{"formula": "AgCu2SbSe4", "sg": "I-42m", "case": "(111) surface", "xc": "r2SCAN+rVV10", "γ_surf [J/m^2]": 0.46}
{"formula": "CeHf₇O₁₆ (113̄)", "sg": "P1̄", "xc": "DFT (r2SCAN)", "γ_surf [J/m^2]": 1.15}
{"formula": "ZrHg", "sg": "P4/mmm", "case": "(001) surface", "xc": "r2SCAN+rVV10", "γ_surf [J/m^2]": 1.92}
{"formula": "Zr2GaN", "sg": "P63/mmc", "case": "(20-21) surface", "xc": "DFT (r2SCAN)", "γ_surf [J/m^2]": 1.71}
{"formula": "CaBiO₃ (101̄)", "sg": "P2₁/c", "xc": "r2SCAN+rVV10", "γ_surf [J/m^2]": 1.04}
{"formula": "Cu₂Ga₂Se₃S (111̄)", "sg": "C2", "xc": "DFT (r2SCAN)", "γ_surf [J/m^2]": 0.44}
{"formula": "Ti₂Ga₅ (110)", "sg": "P4/mbm", "xc": "DFT (r2SCAN)", "γ_surf [J/m^2]": 1.52}
{"formula": "MnFeAl₂ (110)", "sg": "Pmmm", "xc": "DFT (r2SCAN)", "γ_surf [J/m^2]": 1.84}
{"formula": "YAsS (100)", "sg": "Pnma", "xc": "DFT (r2SCAN)", "γ_surf [J/m^2]": 0.56}
{"formula": "La₂AlSb₄ (111)", "sg": "P4̄m2", "xc": "r2SCAN+rVV10", "γ_surf [J/m^2]": 0.80}
{"formula": "Li2ReBr6", "sg": "R-3", "case": "(10-17) surface", "xc": "r2SCAN+rVV10", "γ_surf [J/m^2]": 0.18}
{"formula": "orthorhombic CaZrO₃ (100)", "sg": "Pnma", "xc": "DFT (r2SCAN)", "γ_surf [J/m^2]": 1.39}
{"formula": "Cu2NiTeO6", "sg": "I212121", "case": "(100) surface", "xc": "r2SCAN+U", "γ_surf [J/m^2]": 1.38}
{"formula": "alpha-Ta₅Si₃ (411)", "xc": "DFT (r2SCAN)", "γ_surf [J/m^2]": 2.60}
{"formula": "LiNbO3-type PbZnO3", "sg": "R3c", "case": "(01-15) surface", "xc": "r2SCAN+rVV10", "γ_surf [J/m^2]": 1.45}
{"formula": "hcp Hf", "sg": "P63/mmc", "case": "(11-20) surface", "xc": "DFT (r2SCAN)", "γ_surf [J/m^2]": 1.99}